Within PET-OMat-S (machine-learned potential), Ag2B3 (P6_3/mmc) is found to have a ΔEf of 0.83 eV per atom.
Within DFT (PBE), As2Fe2K (I4/mmm) ([110] axis strained uniaxially by -4.5%) is found to have a mean atomic volume of 19.5 Å3/atom.
Within PBE+D3(BJ), Mo3ReS5Se3 (P3m1) (-1.6% equibiaxial strain in (0001)) is found to have a net spin moment of 0.03 Bohr magnetons per atom.
B2 AlPd (-1% equibiaxial strain in (110)) was studied in DFT (PBE), where its lowest Γ-point phonon frequency excluding acoustic modes (imaginary reported as negative) equals 218.0 1/cm.
Nb2O6Yb (P4/mmm) was studied in LAK (remark: doubtful), where its harmonic mean of the directional hole effective masses equals 1.674 m₀.
RuCo4Cu (C2/m) (-2.4% uniaxial strain along [100]) was studied in MACE-MPA-0 (machine-learned potential), where its E_strain equals 6.372 meV per atom and its σ (uniaxial, tension positive) equals -7.298 GPa.
Within GW (G₀W₀@PBE), cubic O3W ([001] axis strained uniaxially by -4.5%) is found to have a theoretical band gap of 0.86 eV. Experiment gives unstrained O3W (P21/c) a band gap of 2.76 eV.
beta-AgAlO2 (+1.2% equibiaxial strain in (010)) was studied in HSE06@PBE, where its theoretical smallest valence-to-conduction band gap at the same k-point equals 2.542 eV.